## NbSn2PtSe8 (P2/m, no. 10), lattice parameters set to NbSn2PtS8 values
r2SCAN results
N(E) within ~0.4 eV of EF: 0.304 states/eV per atom